trigonal W2S3Se (#156) was studied in PBE+D3(BJ), where its computed bandgap equals 0.81 eV. hexagonal MoSeTe (#187) was studied in HSE06@PBE, where its computed bandgap equals 1.07 eV. tetragonal CdZnS2 (#115) was studied in PBEsol, where its computed minimum direct energy gap equals 1.356 eV. Within WC, rhombohedral HgMnSe2 (#160) is found to have a highest spin moment of any atom of 4.264 Bohr magnetons. hexagonal CsMnI3 (#194) was studied in r2SCAN, where its magnetic moment equals 0.00 μ_B/atom. Within LAK, tetragonal TaRu2Al (#123) is found to have an atomic volume of 15.1 A^3/atom. D022 NbPd3 (#139) (biaxially strained by -1.2% in the (100) plane) was studied in PBE, where its electronic density of states near the Fermi level (within about 0.2 eV) equals 0.481 states/eV per atom, its average vF equals 4.497 10⁵ m/s, its strain energy equals 3.363 meV per atom and its mean in-plane stress σ∥ (positive = tensile) equals -3.046 GPa. Within RPBE, rhombohedral Ba10P5ClBr4 (#166) is found to have a direction-averaged hole mass mh (harmonic mean) of 1.840 m0.